amorphous In-Ga-Zn oxide (In:Ga:Zn = 1:1:4), 12 In atoms, defect-free, quenched sample 5
functional: r2SCAN
remark: not checked against measurements; a learned potential made the glass
average initial-state In 1s binding energy shift of the 8 atoms coordinated by 5 O, relative to the average over all In atoms: 0.01 eV
average initial-state In 1s binding energy shift of the 3 atoms coordinated by 6 O, relative to the average over all In atoms: -0.20 eV